First-principles data

- RbGaP (space group C2/m): PBEsol electron band mass 0.22 m_e
- Pb3CdS2Te2 (space group Pm), Na_Cd, 1 out of 4: HSE06 (remark: doubtful: it includes the strain energy of another functional's geometry) energy of substitution -0.7 eV
- CaHgBr2(11-20) surface (space group R-3m), film thickness 10.4 Å: r²SCAN IP 5.4 eV
- Pd5Si (space group Cmcm), neutral Pd vacancy (next to 11 Pd and 1 Si), 36-atom cell: r²SCAN average outward movement of the atoms coordinating the defect site -0.059 Å, maximum atomic displacement in the host lattice 0.149 Å